Simulation summary

compound  space group  case  functional  remark  result
complexation of aqueous [Si(OH)4] by C2H6O2 to form [Si(C2H5O2)(OH)3] with loss of H2O  -  ligand, in any protonation state: ethylene glycol  PBE0-D3(BJ)/SMD//B3LYP-D4 with no outer waters  not checked against measurements, and ωB97M-V/SMD's mean absolute error on binding constants is 8.1 log units  base-10 logarithm of the equilibrium constant at 25 °C -1.8
monoclinic hafnia  P21/c, No. 14  phosphorus dopant on a hafnium site (P_Hf), total magnetic moment 0 μB for q = +1 and 1 μB for q = 0, metastable configuration at q = +1  DD-r2SCAN + one-dimensional multiphonon theory with HSE06 coupling  one charge is never the lowest (negative U); the carrier changes its orbital on the way; one vibration describes it poorly; from an extrapolated curve; other routes probably dominate; such values missed their lab check badly, and real capture can be far faster  σn(T = 300 K) for direct multiphonon capture of an electron at a defect of charge +1 3.9e-15 cm²
reactant complex of the gas-phase protolysis Cu(iPr-amd) + N2H4 → Cu(NH2NH) + HiPr-amd  -  singlet; HiPr-amd: N,N'-diisopropylacetamidine, iPr-amd: N,N'-diisopropylacetamidinate  r2SCAN-D4//ωB97X-D3(BJ)  not checked against measurements  enthalpy change from the free reactants at 298 K -150.5 kJ/mol
MgO  Fm-3m  Pt on Mg's site, in its lowest form at each charge  DFT-r2SCAN  the supercell may bias an open shell's anisotropy; not checked against measurements  lowest principal value of the elastic dipole tensor for q = +1, EF = E_VBM (positive = expansive) 3.0 eV; middle principal elastic dipole moment at charge +1, Fermi level at VBM (sign convention: positive expands the crystal) 3.0 eV; elastic dipole tensor, max. principal value (q = +1, EF at VBM, > 0 for expansion) 11.3 eV
TiN(100) (clean surface)  -  MoF6 adsorbed on a full inhibitor layer of ethanol (bound by EtOH → C2H5O* + ½ H2; 6.7 per nm²), less one molecule per cell,, 1.78 nm² supercell  transition-state theory on r2SCAN+rVV10  not checked against measurements; with estimated vibrations  activation energy for molecular desorption from the Arrhenius equation at 400 °C 4.49 eV; lg(A/s⁻¹) for desorption of the undissociated molecule, T = 400 °C 17.8; log10[k_des,mol (s⁻¹)] at 250 °C -25.5; log10[k_des,mol (s⁻¹)] at 400 °C -15.9; log10[k_des,mol (s⁻¹)] at 550 °C -9.7
polar Pca2₁ HfO2 containing Ba on 3.12% of cation sites together with compensating O-site vacancies on 1.56% of O sites  -  (111) film, in-plane biaxial strain -1%, a single quasi-random Hf31BaO63 configuration  r2SCAN+rVV10  not checked against measurements  average low-frequency dielectric constant at constant strain 20.6; κ along the surface normal of the film (static, fixed strain) 21.5; ⟨ε∞⟩ 4.72; κ along the long axis a (static, fixed strain) 18.6; constant-strain static dielectric constant, b-axis component 21.4; static relative permittivity εr along the polar c-axis at constant strain 21.8
a-InGaZnO4  -  In atom (bonded to 5 O; 3.71 Å from the defect) at interstitial H (charge -1; as H on metal; nearest metals Zn at 1.6 Å, Zn at 1.7 Å, Ga at 2.5 Å, Ga at 2.8 Å and In at 3.5 Å)  DFT-r2SCAN  not checked against measurements; a learned potential made the glass; usually not the lowest form at this charge; includes a lasting rearrangement of the glass; without the cell's charged background, about 0.2 eV higher per unit of positive charge; with the core hole its sign may differ  In 1s binding energy shift without final-state effects, relative to the In average in the defect-free film -0.17 eV; initial-state indium 1s core-electron binding energy minus that of the same atom without the defect -0.09 eV
ferroelectric t-PbTiO3(001) (P4mm) between (001)-oriented platinum plates with no voltage across them  -  17 cation planes thick, ending in TiO2, fcc Pt strained to fit the film, abrupt single-domain model, with Nb in place of all the outermost cations at its top interface, polarized toward the top interface, planes counted from the interface that the polarization points away from  r2SCAN+rVV10  not checked against measurements  Fermi-level density of states of cation layer 13 0.00010 per eV per cation; Fermi-level density of states of cation layer 14 0.00024 per eV per cation; Fermi-level density of states of cation layer 15 0.0047 per eV per cation; Fermi-level density of states of cation layer 16 0.0056 per eV per cation; Fermi-level density of states of cation layer 17 0.14 per eV per cation
regular Si-Si bond site in the near-interface region of SiO2 on (001)-oriented Si0.75Ge0.25 pseudomorphically strained to Si  -  1.6 Å into the Si0.75Ge0.25 from interface 1, total charge 0, reaction: among the atoms of Si-Si + H2O, a step that breaks Si-Si and O-H and forms Si-O, Si-H and Si-O  DFT-HSE06  one path at one site in one model; a more direct path may be much lower; not checked against measurements  ETS − E(site⁰) − E(H2O, gas) 2.40 eV
amorphous In-Zn mixed oxide with a molar In-to-Zn ratio of 1:5  -  O atom (bonded to 1 In and 3 Zn; 2.82 Å from the defect) at an O vacancy holding one H (charge -1; as H on metal; the missing O was bonded to 4 Zn; nearest metals Zn at 1.8 Å, Zn at 1.9 Å, Zn at 2.4 Å, Zn at 2.6 Å and Zn at 3.2 Å)  LAK on r2SCAN geometries  such values missed their lab check; a learned potential made the glass; it may ionize in a larger cell; metals trap two of the electrons, and in HSE06 such forms are almost never as stable as charge +1  ¹⁷O quadrupole coupling C_Q (eQV_zz/h) -1.53 MHz
surface reaction NbBr2* + H* → NbBr* + HBr* on the Si-terminated NbSi2(10-12) surface  -  -  rev-vdW-DF2  this method missed its lab check; the surface itself rearranges  reaction barrier referenced to the separately adsorbed reactants 1.86 eV
clean Cu2O(111) slab  -  ligand transfer O* + Hacac → O-H* + acac*, which hands acac to a top Cu atom (originally bonded to 1 O), 1.24 nm² surface cell  HSE06-D3(BJ)//r2SCAN+rVV10  not checked against measurements  energy of adsorption before the reaction step (negative if bound) -1.56 eV; reaction energy with the separated reactants as the zero of energy -1.61 eV
amorphous In-Ga-Zn oxide (In:Ga:Zn = 5:1:6)  -  O atom (bonded to 3 In and 1 Zn; 3.35 Å from the defect) at an O vacancy (charge 0; the missing O was bonded to 1 In and 3 Zn; nearest metals In at 1.5 Å, Zn at 1.5 Å, Zn at 2.4 Å, Zn at 2.9 Å and In at 3.5 Å)  DFT-r2SCAN  such values missed their lab check; a learned potential made the glass; it may ionize in a larger cell; the sign means little, as η is near 1  ¹⁷O quadrupole coupling C_Q (eQV_zz/h) 1.60 MHz; EFG asymmetry parameter η 0.90
gas-phase dissociative ionization e⁻ + GeH2Ph → GeH2⁺ (as loosely held pieces) + Ph + 2 e⁻  -  -  CCSD(T)//ωB97X-D3(BJ)  not checked against measurements  thermochemical onset at 0 K 11.56 eV
w-Al0.75Sc0.25N:Gd with Gd at 12.5% of cation sites  -  fully relaxed Al30Sc12Gd6N48 supercell, one special quasi-random structure  DFT-r2SCAN  -  stiffened longitudinal acoustic velocity along c 7.79 km s⁻¹
clean Cu(111) surface  -  reaction CHO2* + H2O → HCOOH + OH* at a full inhibitor layer of HCOOH (bound by HCOOH → CHO2* + ½ H2; 6.7 per nm²), 1.48 nm² supercell  RPBE//r2SCAN+rVV10  r2SCAN+rVV10 missed its lab check on layers' densities and losses; includes a rearrangement of the surface  reaction barrier from the adsorbed state 0.14 eV
the gas-phase dissociation Rh(allyl)(CO)3 → Rh(CO)3 + allyl  -  -  B2GP-PLYP-D3(BJ)//ωB97X-D3(BJ)  not checked against measurements  D_0 2.65 eV
pyrrole adsorbed on hydroxylated α-Al2O3(0001), with 15.3 bridging OH per nm²  -  not dissociated, surface concentration 0.73E14 cm-2  rev-vdW-DF2//r2SCAN+rVV10  not checked against measurements  adsorbate binding energy Eb (more negative = stronger binding) -0.60 eV
cubic scandium trialuminide  Pm-3m, No. 221  iron dopant on a scandium site (Fe_Sc), rich limits from the elemental reference phases or the onset of spontaneous vacancy formation, neglecting secondary compound phases  RPBE on r2SCAN geometries  not checked against measurements  Fe impurity formation energy in the Al-rich limit, referenced to bulk Fe 0.42 eV; Fe impurity formation energy in the Sc-rich limit, referenced to bulk Fe 2.16 eV
surface-bound Mo(CO)4 on silicon-terminated Mo5Si3(110)  -  -  rev-vdW-DF2  -  net QTAIM charge on the adsorbate -1.24 e; adsorption-induced work function change at a coverage of one adsorbate per 1.01 nm² 0.62 eV; highest harmonic vibrational frequency of the adsorbate 2004 cm^-1
tetragonal titanium trialuminide  I4/mmm, No. 139  randomly distributed substitutional Ti on Al sites, tetragonal D022, Al-site defect fraction 16%, equivalent to 12.0 in every 100 lattice sites  r2SCAN on PBEsol geometries  -  N(EF) 0.67 states/(eV atom)
gaseous Mg(NEt2)(OH)  -  name: (diethylamido)(hydroxo)magnesium  binary-encounter-Bethe (BEB) theory on Hartree-Fock orbitals with an ωB97M-V threshold  not checked against measurements  Maxwellian-averaged ionization rate coefficient at an electron temperature of 2 eV 7.5e-16 m³/s; Maxwellian-averaged ionization rate coefficient at an electron temperature of 3 eV 4.5e-15 m³/s; Maxwellian-averaged ionization rate coefficient at an electron temperature of 5 eV 2.5e-14 m³/s; Maxwellian-averaged ionization rate coefficient at an electron temperature of 10 eV 1.2e-13 m³/s
added Tl atom in a-SiN:H (H content 20 at.%)  -  charge state +1, averaged over cells  DFT-r2SCAN  not checked against measurements; the glass is a bond-switching model; the guest binds to a flaw of the glass in some cells  Em for migration 10 Å away from the lowest-energy site 2.70 eV
zircon-type hafnium orthosilicate  -  oxygen divacancy (V_O–V_O), charge +1, spin 1/2, about C2v symmetry, nucleus: Hf with 6 O at 2.09 to 2.21 Å, 2.93 Å from the atom with the most spin  DFT-HSE06  -  atomic spin population (Voronoi partitioning) 0.096 electrons; atomic d spin population ρd (PAW sphere) 0.066 electrons